Computed values

Formula  Theory  Remark  Activation barrier relative to the adsorbed reactant [eV]
Mo(OH)F4* → MoF4* + OH* on Mo(110)  optB88-vdW//rev-vdW-DF2  the same calculation in rev-vdW-DF2 missed its lab check  0.11